Calculated properties

Calculations on an O atom (bonded to 1 In and 2 Ga; 2.86 Å from the defect) at an O vacancy holding one H (charge -1; as H on metal; the missing O was bonded to 3 In and 1 Ga; nearest metals Zn at 1.4 Å, In at 1.8 Å, In at 2.3 Å, Ga at 3.0 Å and Ga at 3.5 Å) in low-density amorphous InGaZnO₄ (5.53 g/cm³) with r2SCAN meta-GGA (remark: such values missed their lab check; a learned potential made the glass; metals trap two of the electrons, and in HSE06 such forms are almost never as stable as charge +1; includes a lasting rearrangement of the glass) yield a ¹⁷O C_Q of 3.61 MHz and a quadrupolar asymmetry of 0.44.